DFT results

With r2SCAN-D4//ωB97X-D3(BJ), we obtain for the gas-phase ion-pair formation e⁻ + Sb(OMe) → Sb⁻ + OCH3⁺ (rearranged) + e⁻ (remark: not checked against measurements) a thermodynamic threshold (T = 0 K) of 8.75 eV. Calculations on the gas-phase dissociative ionization e⁻ + SOCl → SCl + O⁺ + 2 e⁻ with CCSD(T)//ωB97X-D3(BJ) (remark: not checked against measurements) yield a thermodynamic threshold (T = 0 K) of 18.20 eV. With PBE0-D3(BJ)//ωB97X-D3(BJ), we obtain for the gas-phase dissociative ionization e⁻ + SiCl(NH3) → Si(NH3)⁺ + Cl + 2 e⁻ (remark: not checked against measurements) a thermodynamic threshold (T = 0 K) of 10.81 eV. With B2GP-PLYP-D3(BJ)//ωB97X-D3(BJ), we obtain for the gas-phase dissociative ionization e⁻ + SiMe2(OEt)2 → SiMe2(OEt)⁺ + OEt + 2 e⁻ (remark: not checked against measurements; a structure keeps a stray imaginary mode) a thermodynamic threshold (T = 0 K) of 10.99 eV. Calculations on the gas-phase DEA channel GeF4(PH3) + e⁻ → GeF4⁻ + PH3 with r2SCAN-D4//ωB97X-D3(BJ) (remark: not checked against measurements) yield a thermodynamic threshold (T = 0 K) of -1.40 eV. Calculations on the gas-phase dissociative ionization e⁻ + MgCl(OiPr) → MgCl + OiPr⁺ (rearranged) + 2 e⁻ with ωB97M-V//ωB97X-D3(BJ) (remark: not checked against measurements) yield a thermodynamic threshold (T = 0 K) of 9.68 eV. With r2SCAN-D4//ωB97X-D3(BJ), we obtain for the gas-phase ion-pair formation e⁻ + InMe2I → InMe2⁺ + I⁻ + e⁻ (remark: not checked against measurements) a thermodynamic threshold (T = 0 K) of 6.04 eV. With B2GP-PLYP-D3(BJ)//ωB97X-D3(BJ), we obtain for the gas-phase ion-pair formation e⁻ + ZnEt(tBu) → ZnEt⁻ + tBu⁺ + e⁻ (remark: not checked against measurements) a thermodynamic threshold (T = 0 K) of 8.45 eV. Calculations on electron-impact dissociative attachment of GaOF gas forming GaO and F⁻ with B2GP-PLYP-D3(BJ)//ωB97X-D3(BJ) (remark: not checked against measurements) yield a thermodynamic threshold (T = 0 K) of 1.52 eV. With B2GP-PLYP-D3(BJ)//ωB97X-D3(BJ), we obtain for the gas-phase dissociative ionization e⁻ + WOF4(AsH3) → WF4(AsH3) + O⁺ + 2 e⁻ (remark: not checked against measurements) a thermodynamic threshold (T = 0 K) of 21.08 eV. Calculations on the gas-phase dissociative ionization e⁻ + GeCl2(NH2) → GeCl(NH2)⁺ + Cl + 2 e⁻ with B2GP-PLYP-D3(BJ)//ωB97X-D3(BJ) (remark: not checked against measurements) yield a thermodynamic threshold (T = 0 K) of 11.37 eV. Calculations on the dissociative attachment process e + Si2H5Cl → Cl + Si2H5⁻ in the gas phase (parent molecule: chlorodisilane) with ωB97M-V//ωB97X-D3(BJ) (remark: not checked against measurements) yield a thermodynamic threshold (T = 0 K) of 2.69 eV. With PBE0-D3(BJ)//ωB97X-D3(BJ), we obtain for the gas-phase EI fragmentation pathway SiH(OSiH3) + e⁻ → Si(OSiH3) + H⁺ + 2e⁻ (remark: not checked against measurements) a thermodynamic threshold (T = 0 K) of 16.62 eV. Calculations on the reaction B(SH)(g) + e⁻ → B⁺(g) + SH(g) + 2e⁻ with B2GP-PLYP-D3(BJ)//ωB97X-D3(BJ) (remark: not checked against measurements) yield a thermodynamic threshold (T = 0 K) of 12.46 eV. With ωB97M-V//ωB97X-D3(BJ), we obtain for the gas-phase DEA channel CoI(CO)3 + e⁻ → CoI(CO)2⁻ + CO (remark: not checked against measurements; a ground state's spin is unsure; spin-contaminated) a thermodynamic threshold (T = 0 K) of -0.79 eV. With B2GP-PLYP-D3(BJ)//ωB97X-D3(BJ), we obtain for the gas-phase dissociative electron attachment e⁻ + Rh(SiH3) → Rh + SiH3⁻ (remark: not checked against measurements; a ground state's spin is unsure; an atom's spin-orbit lowering may be too small) a thermodynamic threshold (T = 0 K) of 1.59 eV.